r2SCAN run on glassy Ge46Te13Se19S22 (at.%) (remark: a learned potential made the glass) finished: εs = 19.7
r²SCAN with HSE06's shift run on glassy Ge50Te30Se20 (remark: a learned potential made the glass; this method failed a lab check: Tauc gap, between like materials) finished: computed Tauc bandgap Eg = 0.446 eV
r²SCAN with HSE06's shift run on glassy Ge16Si7As9Se68 (at.%) (remark: a learned potential made the glass) finished: n at 1550 nm = 2.394
r²SCAN with HSE06's shift run on glassy HfO2–SiO2–Sc2O3 (60.5 mol% HfO2, 31.4 mol% SiO2, 8.1 mol% Sc2O3) (remark: a learned potential made the glass) finished: computed Tauc bandgap Eg = 5.77 eV, n at 633 nm = 1.900
HSE06 run on amorphous Al55Y36Si9 oxide (remark: a learned potential made the glass) finished: computed gap with tail states = 5.33 eV
r²SCAN+rVV10 run on glassy Ta2O5–SiO2–TiO2–HfO2 (40.8 mol% Ta2O5, 26.8 mol% SiO2, 22.5 mol% TiO2, 9.9 mol% HfO2) (remark: a learned potential made the glass) finished: mass density (ρ) = 6.152 g cm⁻³, elastic modulus = 93.6 GPa, cation coordination number (mean) = 5.30, mean bond length ⟨d⟩ = 1.908 Å, formation energy = -3.09 eV/atom
r²SCAN with HSE06's shift run on glassy Ge50Se25Te25 (remark: a learned potential made the glass) finished: n at 1550 nm = 4.186
a learned potential run on glassy Si14As15Te58.2Se12.8 (at.%) finished: mass density (ρ) = 4.784 g cm⁻³, number of atoms per unit volume = 28.94 atoms/nm³, average coordination number = 2.516
r²SCAN with HSE06's shift run on glassy Al0.57Y0.33Zr0.1O0.78N0.52 (remark: a learned potential made the glass) finished: computed Tauc bandgap Eg = 3.86 eV, n at 633 nm = 2.060
r2SCAN run on glassy Si0.39Y0.39Ta0.22O1.32N0.4 (remark: a learned potential made the glass) finished: formation energy = -2.797 eV/atom
r2SCAN run on glassy Ge34Te26Se30S10 (at.%) (remark: a learned potential made the glass) finished: εs = 13.5
r²SCAN with HSE06's shift run on glassy SiO2–K2O–MgO (58.5 mol% SiO2, 17 mol% K2O, 24.6 mol% MgO) (remark: a learned potential made the glass) finished: computed Tauc bandgap Eg = 5.56 eV, n at 633 nm = 1.512
a learned potential run on glassy SiO2–Al2O3–Y2O3 (62.1 mol% SiO2, 20.7 mol% Al2O3, 17.2 mol% Y2O3) finished: mass density (ρ) = 3.209 g cm⁻³, number of atoms per unit volume = 74.65 atoms/nm³, mean coordination number (CN) of cations = 4.728
r²SCAN+rVV10 run on glassy Al2O3-Y2O3 (molar ratio 72:28) (remark: a learned potential made the glass) finished: mass density (ρ) = 3.801 g cm⁻³, elastic modulus = 141 GPa, cation coordination number (mean) = 5.08, mean bond length ⟨d⟩ = 1.990 Å, formation energy = -3.42 eV/atom
r2SCAN run on amorphous Ti80Sr13Ta7 oxide (remark: a learned potential made the glass) finished: εs = 27.6
r²SCAN with HSE06's shift run on glassy Al2O3–HfO2–Nb2O5 (41.5 mol% Al2O3, 51.9 mol% HfO2, 6.7 mol% Nb2O5) (remark: a learned potential made the glass) finished: computed Tauc bandgap Eg = 4.24 eV, n at 633 nm = 1.906
r2SCAN run on glassy ZrO2–Sc2O3 (90.1 mol% ZrO2, 9.9 mol% Sc2O3) (remark: a learned potential made the glass) finished: εs = 22.7
r2SCAN run on glassy In2O3–SnO2–MgO–ZnO (23.5 mol% In2O3, 40.7 mol% SnO2, 18.5 mol% MgO, 17.3 mol% ZnO) (remark: a learned potential made the glass) finished: εs = 14.0
r2SCAN run on melt-quenched amorphous Co79Si5B16 (at.%) (remark: a learned potential made the glass) finished: mass density (ρ) = 8.244 g cm⁻³, average coordination number = 12.2, mean bond length ⟨d⟩ = 2.422 Å, formation energy = 0.00882 eV/atom
r²SCAN+rVV10 run on glassy H37Si63 (ρ = 2.088 g/cm³) (remark: a learned potential made the glass) finished: elastic modulus = 77.6 GPa, average coordination number = 4.00, mean bond length ⟨d⟩ = 2.321 Å, formation energy = 0.209 eV/atom, pressure P = 4.6 GPa
r²SCAN+rVV10 run on glassy Ga30Ge14As6Te50 (at.%) (remark: a learned potential made the glass) finished: mass density (ρ) = 5.325 g cm⁻³, elastic modulus = 32.7 GPa, average coordination number = 3.23, mean bond length ⟨d⟩ = 2.646 Å, formation energy = -0.175 eV/atom
r²SCAN+rVV10 run on glassy C40B30N30 (ρ = 3.372 g/cm³) (remark: a learned potential made the glass) finished: elastic modulus = 691 GPa, average coordination number = 3.78, mean bond length ⟨d⟩ = 1.521 Å, formation energy = -0.00360 eV/atom, pressure P = 32 GPa
r²SCAN+rVV10 run on amorphous As27S73 (remark: a learned potential made the glass) finished: mass density (ρ) = 2.746 g cm⁻³, elastic modulus = 13.6 GPa, average coordination number = 2.26, mean bond length ⟨d⟩ = 2.219 Å, formation energy = -0.00673 eV/atom
r²SCAN+rVV10 run on amorphous Hf59Sc41 oxynitride with 10% N (remark: a learned potential made the glass) finished: mass density (ρ) = 7.591 g cm⁻³, elastic modulus = 148 GPa, cation coordination number (mean) = 6.13, mean bond length ⟨d⟩ = 2.114 Å, formation energy = -3.54 eV/atom